Computed values

Calculations on a freestanding (111)-oriented ZrO2 thin film 5 cation layers thick, cut from the ferroelectric orthorhombic Pca2_1 phase (polar axis along c, 1 H2O adsorbed on each surface per 46 Å² cell) with r2SCAN+rVV10 (remark: not checked against measurements; it may have no barrier to the lower form; sensitive to the arrangement of H; only metastable) yield an electron potential energy in vacuum outside the positive polar surface minus that outside the negative one of -1.55 eV and a shift in bulk-based ionization potential from the bare-slab value (averaged over both surfaces) of -0.21 eV.